{"formula": "the reaction Al(CH3CH(CH2)CH3)Cl2* → Al(CH3CH(CH2)CH3)Cl* + Cl* on Al/Ni-terminated NiAl(110)", "xc": "rev-vdW-DF2", "r(Al···Cl) of the scissile bond in the transition structure [Å]": 2.69, "ν‡ (magnitude of the imaginary frequency, fixed slab) [cm⁻¹]": 27, "net adsorbate charge at the transition state from Bader analysis [e]": -0.35, "zero-point vibrational energy correction to the forward reaction barrier [eV]": 0.00}
{"formula": "InGaZnO4 (amorphous, quench rate = 270 K/ps)", "case": "Ga atom (bonded to 5 O; 3.23 Å from the defect) at interstitial H (charge -1; as H on metal; nearest metals Ga at 1.7 Å, Ga at 1.8 Å, Ga at 2.5 Å, In at 2.8 Å and Ga at 3.2 Å)", "xc": "r2SCAN", "remark": "such values missed their lab check; a learned potential made the glass; usually not the lowest form at this charge; includes a lasting rearrangement of the glass; the sign means little, as η is near 1", "NQCC C_Q for Ga-71 [MHz]": -21.9, "ηQ": 0.96}
{"formula": "Σ21 (4-21)[11-2] symmetric tilt grain boundary in diamond-cubic C", "xc": "HSE06", "remark": "not checked against measurements", "γGB [J m-2]": 4.355}
{"formula": "SiMe3(NHSiMe3) adsorbed on bare monoclinic WO3(001)", "case": "coverage 0.92 per nm², reacted: split into Si2C5H16N (on O) and CH3O (with O from the surface, unbound), 1 Si-C bond opened", "xc": "rev-vdW-DF2//r2SCAN+rVV10", "remark": "not checked against measurements; electrons probably enter the slab's conduction band, so it's sensitive to the cell and method; other products may be lower", "energy change on reactive adsorption of the gas-phase molecule (negative if exothermic) [eV]": -1.42}
{"formula": "amorphous Al2O3 with 7.2 F per nm²", "case": "surface Al atom (bonded to F and 3 O, and to 2 F of the adsorbate; 3.4 Å below the adsorbate-free surface's top heavy atom) beside intact adsorbed SiF4, coverage 0.90 per nm²", "xc": "r2SCAN ΔSCF on r2SCAN+rVV10 geometries", "remark": "its lab check passed, but had no case like this; one small patch, and a learned potential made the glass; the surface is metastable, as it has a lower form; its calibration, in a metal, may not carry over; at best metastable, as a reacted form is lower; a bond of the surface opens", "binding energy Eb of the aluminum 2p3/2 level with respect to the vacuum level of the surface without adsorbates (calibrated to one measured line) [eV]": 81.82}
{"formula": "gas-phase dissociation ZnMe(NHMe) → Zn(NHMe) + CH3", "xc": "r2SCAN-D4//ωB97X-D3(BJ)", "remark": "not checked against measurements", "dissociation energy at 0 K [eV]": 3.01}
{"formula": "reaction Al(CH3)* + H* → Al* + CH4* on Al-terminated γ-TiAl(110)", "xc": "rev-vdW-DF2", "remark": "this method puts whole depositions too far uphill", "surface reaction energy ΔE, each adsorbate in its own cell [eV]": 0.98}
{"formula": "amorphous Si3N4 surface with 4.3 NH2 nm⁻² and 4.3 NH nm⁻²", "case": "reaction N-H* + RuCp2 → N-Ru(C5H5)* + CpH (RuCp2 = bis(cyclopentadienyl)ruthenium), A = 1.16 nm² per cell", "xc": "ωB97M-V//r2SCAN+rVV10", "remark": "not checked against measurements; its edge-sharing tetrahedra may be unusually reactive; one patch of a glass that a learned potential made; the slab has a lower form", "ΔEr for forming the adsorbed products from the non-interacting reactants [eV]": 1.21, "ΔE_rxn (separated reactants → separated products) [eV]": 2.05, "reaction energy for desorption of the gaseous product [eV]": 0.84}
{"formula": "unsupported 6-cation-layer HfO2 (110) slab cleaved from the tetragonal P42/nmc phase", "case": "3.6 x 3.6 x 5.2 Å reference cell for hkl, uncovered surfaces, symmetry kept fixed", "xc": "r2SCAN+rVV10", "remark": "not checked against measurements; keeps its phase only while its symmetry is held", "effective coordination number (ECN) in cation layer 1 from the surface, top and bottom averaged": 4.9, "effective coordination number (ECN) in cation layer 2 from the surface, top and bottom averaged": 6.3, "effective coordination number (ECN) in cation layer 3 from the surface, top and bottom averaged": 6.6}
{"formula": "4H-SiC", "case": "Ag interstitial (Ag_i), spin-polarized, total moment 1 μB at charge state 0 and 0 μB at charge state -1, not the lowest-energy structure but a metastable one at charge state 0", "xc": "HISS", "remark": "one charge is never the lowest (negative U); this method missed its lab check", "(0/1−) level relative to the valence band maximum [eV]": 2.44, "(0/1−) level's depth below the conduction band minimum [eV]": 1.24}
{"formula": "transition state of the gas-phase reaction Al(CH3CH(CH3)O)(CH3)2 + SiH3NHSiH3 → Al(N(SiH3)2)(CH3)2 + CH3CH(CH3)OH", "case": "singlet path; second reactant: a molecular model of an imide bridge; surface modeled: silicon nitride", "xc": "ωB97X-D3(BJ)", "absolute value of the imaginary frequency [cm⁻¹]": 1226, "sum of Hirshfeld charges on the atoms of the first reactant [e]": 0.01}
{"formula": "gaseous Ir(Me-amd)", "case": "name: (N,N'-dimethylacetamidinato)iridium", "xc": "binary-encounter-Bethe (BEB) theory on Hartree-Fock orbitals with an ωB97M-V threshold", "remark": "not checked against measurements; Hartree-Fock's electronic state may differ from DFT's", "total EI cross section (50 eV) [Å²]": 21.9, "total EI cross section (70 eV) [Å²]": 22.9, "total EI cross section (100 eV) [Å²]": 22.1, "total EI cross section (200 eV) [Å²]": 17.5, "total EI cross section (500 eV) [Å²]": 10.3, "total EI cross section (1000 eV) [Å²]": 6.26}
{"formula": "PH2 on Rh(211)", "xc": "rev-vdW-DF2", "remark": "this method missed its lab check; some starts fell apart, so it may be short-lived", "energy of formation from PH3(g) and H2(g) [eV]": -2.11}
{"formula": "a shorted capacitor of wurtzite Al0.67Sc0.33N (0001) between Pt(111) electrodes", "case": "8 cation planes thick, ordered alloy with zigzag chains of the rarer cation, fcc Pt strained to fit the film, abrupt single-domain model, with 1/3 N added for each outermost cation at its top interface, at the top electrode", "xc": "LDA on r2SCAN+rVV10 geometries", "remark": "the same calculation in r2SCAN+rVV10 missed its lab check; includes any change in the interface's bonding", "n-type SBH difference between polarization states (away from minus toward the electrode) [eV]": 0.07}
{"formula": "bare Cu(111)", "case": "HfCl4 adsorbed on a full inhibitor layer of pivalic acid (bound by tBuCOOH → C5H9O2* + ½ H2; 3.4 per nm²), less one molecule per cell,, 1.48 nm² cell", "xc": "r2SCAN+rVV10", "remark": "the inhibitors move aside, over an unknown barrier", "shortest distance from the molecule's Cl to the surface's Cu [Å]": 2.44, "shortest distance from the molecule's Hf to the surface's Cu [Å]": 2.87, "shortest distance from the molecule's Hf to an inhibitor's O [Å]": 1.97, "height of the precursor Hf atom above the topmost heavy atom of the undisturbed layer [Å]": -2.3, "net Bader charge of the adsorbed molecule [e]": -0.09}
{"formula": "V2IrB2", "sg": "Pnnm", "case": "relaxed using the r2SCAN functional, c the shortest axis and b the longest", "xc": "LAK + Boltzmann transport with a constant mean free path", "remark": "the same calculation in r2SCAN missed its lab check; so anisotropic that a polycrystal's value can lie far from the mean", "apparent Hall density at T = 295 K based on the magnitude of the average RH [×10²² cm⁻³]": 8.80, "Hall mobility at 295 K divided by the mean free path in nm [cm² V⁻¹ s⁻¹]": 0.525}
{"formula": "reaction Ru(C2H5)Cp(CO)2(g) + 7 (CH3)2NNH2(g) → Ru(s) + 7 CH3NCH2(g) + 7 HCN(g) + 2 CO(g) + 12 H2(g)", "xc": "ωB97M-V with measured sublimation enthalpies", "remark": "this method missed its lab check", "enthalpy of reaction at 298 K [eV]": 10.35}
{"formula": "BF3 on 1 ML CH3-capped Si(111) (one CH3 atop each top Si)", "case": "molecularly adsorbed at 0.87 per nm²", "xc": "r2SCAN+rVV10", "remark": "at best metastable, as a reacted form is lower in r2SCAN+rVV10", "adsorption-induced deformation energy of the surface [eV]": 0.01, "adsorbate preparation energy [eV]": 0.01, "interaction energy (E_int) of the distorted fragments, adsorbate and surface [eV]": -0.24, "ΔEc,nl on adsorption (nonlocal dispersion term) [eV]": -0.11, "adsorption ΔZPE [eV]": 0.01, "largest harmonic wavenumber of the adsorbed species [cm⁻¹]": 1445}
{"formula": "reaction Br2* → 2 Br* on Si-terminated hexagonal MoSi2(10-11)", "xc": "harmonic transition-state theory on r2SCAN+rVV10//rev-vdW-DF2", "remark": "the same calculation in rev-vdW-DF2 missed its lab check on barriers; the surface itself rearranges; no saddle, as the path falls straight to the products; a reactant or product has no intact minimum", "log10 of the site-normalized backward rate constant in s⁻¹ at unit coverages, 300 °C": -15.2}
{"formula": "the gas-phase abstraction WBr5 + CH3 → WBr4 + CH3Br", "xc": "ωB97M-V//ωB97X-D3(BJ)", "Eckart tunnelling factor κ at 100 °C for the highest TS": 1, "Eckart tunnelling factor κ at 200 °C for the highest TS": 1, "Eckart tunnelling factor κ at 300 °C for the highest TS": 1, "Eckart tunnelling factor κ at 400 °C for the highest TS": 1}
{"formula": "single Li adatom on free-standing pristine graphene under 6% biaxial tensile strain", "case": "saddle-point geometry for through-sheet diffusion", "xc": "r2SCAN+rVV10", "remark": "the spin state depends on the k-mesh", "Hirshfeld spin population of Li, N↑ − N↓ [μ_B]": 0.00, "total magnetisation [μ_B]": 0}
{"formula": "an O vacancy in amorphous Ga-Zn oxide (Ga:Zn = 1:2)", "case": "156-atom sample no. 2, Fermi level at the conduction band minimum, against ½O2", "xc": "HSE06 (relaxed in HSE06)", "remark": "a learned potential made the glass; not checked against measurements; corrected for the glass's own relaxation", "sum of the lowest formation energy and the long-range migration barrier, charge +2 [eV]": 4.53}
{"formula": "AlCl3 on unpassivated AlN(10-10)", "case": "molecularly adsorbed at 1.08 per nm²", "xc": "RPBE-D3//r2SCAN+rVV10", "remark": "not checked against measurements; at best metastable, as a reacted form is lower in r2SCAN+rVV10", "E(adsorbate/surface) − E(surface) − ½E(Al2Cl6) [eV]": -3.33}
{"formula": "polar Pca2₁ phase of HfO2 with 6.25 cat.% Gd and compensating vacancies on 1.56% of O sites", "case": "(111) thin film under +1% epitaxial strain, equal biaxial, one Hf30Gd2O63 SQS supercell, single-domain, Cartesian 1 along the longest lattice vector of the polar cell, 3 along +P with fluorite as the zero of polarization", "xc": "LDA", "remark": "not checked against measurements", "elastic constant C11 [GPa]": 378, "elastic constant C22 [GPa]": 389, "elastic constant C33 [GPa]": 382, "elastic constant C23 [GPa]": 128, "elastic constant C13 [GPa]": 119, "elastic constant C12 [GPa]": 149}